- LiMnPd₂ (space group No. 225), neutral V_Pd, 32-atom cell: r²SCAN near-Fermi-level density of states (DOS, window half-width ≈ 0.4 eV) 0.248 states/eV per atom, electron spin polarization in an energy window around E_F -8.25 %, net spin magnetic moment per cell 36.74 μ_B, maximum local spin moment 4.113 μ_B
- Mn₂S₃Sc (space group No. 71): GGA-PBEsol near-Fermi-level density of states (DOS, window half-width ≈ 0.4 eV) 0.415 states/eV per atom, electron spin polarization in an energy window around E_F -42.88 %, maximum local spin moment 4.041 μ_B, orientationally averaged unscreened plasma frequency 3.865 eV, directionally averaged resistivity–mean free path product 17.09 10⁻¹⁶ Ω m², excess enthalpy over a mechanical mixture of Fm3̄m ScS and Fm3̄m MnS -17.15 meV/atom